Crystal & Space group & System & Method & Remark & Result \\
\hline
KInI$_3$ & R3 & - & r2SCAN meta-GGA & - & ΔH$_f$ -1.2 eV per atom \\
Sc$_6$IrAg$_5$(010) surface & Cmmm & film thickness 14.3 Å & HSE06 hybrid DFT & - & computed bandgap 0.0 eV \\
Hf$_3$GeO$_8$ & P2/m & Y incorporated on the Hf sublattice (Y$_{Hf}$) (site 1 of 2), site fraction 1/6 & r²SCAN+rVV10 & - & total magnetic moment per cell 1 μ_B; largest local spin magnetic moment μ$_{spin}$ 0.759 μ_B \\
La2AuGa7 & P-4m2 & neutral C interstitial, 30-atom cell & vdW-DF-C09 & - & electronic DOS in a window of about ±0.4 eV centered on the Fermi energy 0.313 states/eV per atom \\
AcOH & R-3m & N incorporated on the O sublattice (N$_{O}$), site fraction 1/8 & r²SCAN+rVV10 & doubtful: the run may have ended in a false, metastable or unconverged electronic or spin state & largest local spin magnetic moment μ$_{spin}$ 0.710 μ_B \\
Ti$_6$Nb$_3$FeCo$_2$ & Cmmm & - & DFT (PBEsol) & - & net spin moment 0.1 μB per atom \\
Cs$_2$BeO$_2$ & C2/m & neutral O-site vacancy (V$_{O}$) (next to 2 Be), 30-atom host supercell & r2SCAN meta-GGA & - & average outward breathing displacement of the defect's nearest neighbours 0.244 angstrom; largest atomic shift in the host crystal 0.340 angstrom \\
Cd2Zn3S2Te3 & R3m & (11-20) surface, 8.4 Å film & HISS & - & ionization potential 6.2 eV \\
B2 RuAl & Pm-3m & Re substituting for Al, 1 in 16 & r2SCAN meta-GGA & - & electronic DOS in a window of about ±0.4 eV centered on the Fermi energy 0.646 states/eV per atom \\
ScInN$_2$ & R3m & - & HSE12s & - & computed largest spacing between adjacent energy levels near the Fermi level 2.022 eV; computed electronic gap between occupied and empty levels 2.022 eV \\
SrHOI(11-20) surface & P6$_3$mc & film thickness 10.5 Å & DFT (PBEsol) & - & ionization potential 5.7 eV \\
Mg$_2$RhSi(10-10) surface & P6$_3$/mmc & film thickness 7.2 Å & DFT (PBEsol) & - & work function Φ 3.8 eV \\